Computed values

Within HSE06, monoclinic RuNdSr2O6 (Pc) (remark: 4f levels left out) is found to have a calculated band-gap energy of 2.86 eV.
RbCu2S3 (C2/m) was studied in r2SCAN, where its calculated band-gap energy equals 0.68 eV.